First-principles data

| formula | space group | system | functional | density of states within about 0.2 eV of the Fermi level [states/eV per atom] | spin polarisation near the Fermi level [%] | largest spin moment on one atom [μB] |
|---|---|---|---|---|---|---|
| Sm2O2S | P-3m1 | (10-11) face, film thickness 5.9 Å | PBEsol | 3.259 | 100 | 4.978 |